First-principles data

cesium magnesium zinc arsenide (Cs3Mg2ZnAs3) [C2/m], (001) surface plane by HSE06, as a correction to r2SCAN+rVV10 → HSE06 ionization potential 1.46 eV, electron affinity (EA) from the HSE06 hybrid functional -0.01 eV
zinc tungsten oxide (Zn3WO6) [P-42_1m], (001) surface plane by HSE06, as a correction to r2SCAN+rVV10 → HSE06 ionization potential 10.83 eV, electron affinity (EA) from the HSE06 hybrid functional 7.24 eV
AlP [Pbca], (100) surface, against: water by HSE06, as a correction to r2SCAN+rVV10 → HSE06 ionization potential 6.08 eV, electron affinity (EA) from the HSE06 hybrid functional 3.34 eV
V2W3O14 [R-3m], (0001) surface by HSE06, as a correction to r2SCAN+rVV10 → HSE06 ionization potential 9.74 eV, electron affinity (EA) from the HSE06 hybrid functional 7.33 eV
lithium silver scandium oxide (LiAgSc2O4) [P-3m1], (0001) surface plane, against: InP by HSE06, as a correction to r2SCAN → HSE06 ionization potential 4.57 eV, electron affinity (EA) from the HSE06 hybrid functional 0.37 eV
MoB6O12(0001) surface [R-3] by HSE06, as a correction to r2SCAN+rVV10 → HSE06 ionization potential 9.03 eV, hybrid-functional (HSE06) electron affinity at the most stable facet 4.85 eV
mercury beryllium oxide (HgBeO2) [I-4m2], (110) surface plane by HSE06, as a correction to r2SCAN+rVV10 → HSE06 ionization potential 6.83 eV, electron affinity (EA) from the HSE06 hybrid functional 4.66 eV
SiAsS [Pnna], (001) surface, against: water by HSE06, as a correction to r2SCAN+rVV10 → HSE06 ionization potential 6.20 eV, electron affinity (EA) from the HSE06 hybrid functional 3.38 eV